Simulation summary

Within LAK on r²SCAN geometries, an O atom (neighbours Ga at 1.83 Å (which has 4 O), Zn at 1.93 Å (3 O), Zn at 2.05 Å (4 O); 3.37 Å from the defect) at an O vacancy with one H 2.9 Å away (charge 0; as H on metal; the missing O was bonded to 1 Ga and 3 Zn; the metals nearest to the vacant site are Zn at 1.7 Å, Zn at 1.9 Å, Ga at 3.4 Å, Zn at 3.4 Å and Ga at 3.6 Å) in amorphous Ga-Zn oxide (Ga:Zn = 1:2) (remark: a learned potential made the glass; this form is never the stable one in HSE06) is found to have an atomic s spin population ρ_s in the PAW sphere of 0.004 electrons and a spin-up minus spin-down p occupancy of the atom's PAW sphere of 0.032 electrons.
Within LAK on r²SCAN geometries, an O atom (neighbours Ga at 1.89 Å (which has 3 O), Zn at 1.94 Å (4 O), Zn at 2.08 Å (4 O), Zn at 2.18 Å (4 O); 3.07 Å from the defect) at an O vacancy holding one H (charge 0; as H on metal; the missing O was bonded to 2 Ga and 1 Zn; nearest metals Ga at 1.8 Å, Ga at 1.8 Å, Zn at 1.9 Å, Zn at 3.3 Å and Zn at 3.4 Å) in amorphous GaZnO_x (Ga/Zn = 1/5) (remark: a learned potential made the glass; it may ionize in a larger cell; this form is never the stable one in HSE06) is found to have an atomic s spin population ρ_s in the PAW sphere of 0.007 electrons and a spin-up minus spin-down p occupancy of the atom's PAW sphere of 0.056 electrons.
Within DFT-r2SCAN, an O atom (neighbours Ga at 1.85 Å (which has 4 O), Zn at 1.87 Å (3 O), Zn at 1.95 Å (4 O); 3.61 Å from the defect) at an O vacancy holding one H (charge 0; as H on metal; the missing O was bonded to 2 Ga and 2 Zn; nearest metals Ga at 1.7 Å, Ga at 1.9 Å, Zn at 2.2 Å, Zn at 2.4 Å and Zn at 3.5 Å) in amorphous GaZnO_x (Ga/Zn = 1/1) (remark: a learned potential made the glass; this form is never the stable one in HSE06) is found to have an atomic s spin population ρ_s in the PAW sphere of 0.007 electrons and a spin-up minus spin-down p occupancy of the atom's PAW sphere of 0.056 electrons.
A Ga atom (neighbours O at 1.84, 1.85, 1.86, 1.99 and 2.16 Å; nearest metal Zn at 2.98 Å; 4.64 Å from the defect) at an O vacancy (charge +1; the missing O was bonded to 3 Ga; nearest metals Ga at 1.6 Å, Ga at 2.1 Å, Ga at 2.2 Å, Ga at 3.1 Å and Zn at 3.3 Å) in amorphous Ga-Zn oxide (Ga:Zn = 2:1) was studied in LAK on r²SCAN geometries (remark: a learned potential made the glass; this form is never the stable one in HSE06), where its atomic s spin population ρ_s in the PAW sphere equals 0.002 electrons, its spin-up minus spin-down p occupancy of the atom's PAW sphere equals 0.002 electrons and its d-orbital spin population in the atom's PAW sphere equals 0.001 electrons.
A Ga atom (neighbours O at 1.86, 1.88 and 1.91 Å; nearest metal Ga at 2.68 Å; 4.28 Å from the defect) with the most spin in its sphere at an O vacancy holding one H (charge 0; as H on metal; the missing O was bonded to 1 Ga and 3 Zn; nearest metals Zn at 1.5 Å, Ga at 2.0 Å, Zn at 2.5 Å, Ga at 3.1 Å and Zn at 3.1 Å) in amorphous multicomponent oxide with In, Ga and Zn cations in a mole ratio of 1:3:6 was studied in HSE06 on r²SCAN geometries (remark: a learned potential made the glass; this form is never the stable one in HSE06), where its atomic s spin population ρ_s in the PAW sphere equals 0.120 electrons, its spin-up minus spin-down p occupancy of the atom's PAW sphere equals 0.114 electrons and its d-orbital spin population in the atom's PAW sphere equals 0.008 electrons.
Within HSE06 on r²SCAN geometries, an H atom (neighbours Ga at 1.79 Å (which has 3 O), In at 1.92 Å (4 O); nearest O at 2.75 and 2.82 Å) at an O vacancy holding one H (charge 0; as H on metal; the missing O was bonded to 1 In, 1 Ga and 1 Zn; nearest metals In at 2.0 Å, Zn at 2.2 Å, Ga at 2.4 Å, Zn at 3.1 Å and Zn at 3.2 Å) in amorphous multicomponent oxide with In, Ga and Zn cations in a mole ratio of 1:1:2 (remark: a learned potential made the glass; it may ionize in a larger cell; this form is never the stable one in HSE06) is found to have an atomic s spin population ρ_s in the PAW sphere of 0.002 electrons.
Within DFT-r2SCAN, a Ga atom (neighbours O at 1.89, 1.89 and 1.91 Å; H at 1.56 Å; nearest metal Ga at 2.78 Å; 1.56 Å from the defect) at an O vacancy holding one H (charge 0; as H on metal; the missing O was bonded to 1 Ga and 2 Zn; nearest metals Ga at 1.7 Å, Zn at 2.8 Å, Zn at 2.8 Å, In at 3.0 Å and In at 3.6 Å) in amorphous InGaZnO₄ with a low mass density of 4.75 g cm⁻³ (remark: a learned potential made the glass; this form is never the stable one in HSE06) is found to have an atomic s spin population ρ_s in the PAW sphere of 0.001 electrons, a spin-up minus spin-down p occupancy of the atom's PAW sphere of 0.002 electrons and a d-orbital spin population in the atom's PAW sphere of 0.001 electrons.
An O atom (neighbours Ga at 1.87 Å (which has 3 O), Zn at 1.92 Å (4 O), Zn at 2.04 Å (5 O), In at 2.43 Å (6 O); 2.78 Å from the defect) at an O vacancy holding one H (charge 0; as H on metal; the missing O was bonded to 1 In, 1 Ga and 1 Zn; nearest metals Zn at 1.7 Å, Ga at 1.8 Å, In at 2.3 Å, Zn at 3.4 Å and Zn at 3.5 Å) in amorphous In-Ga-Zn oxide (In:Ga:Zn = 5:1:6) was studied in DFT-r2SCAN (remark: a learned potential made the glass; it may ionize in a larger cell; this form is never the stable one in HSE06), where its atomic s spin population ρ_s in the PAW sphere equals 0.004 electrons and its spin-up minus spin-down p occupancy of the atom's PAW sphere equals 0.053 electrons.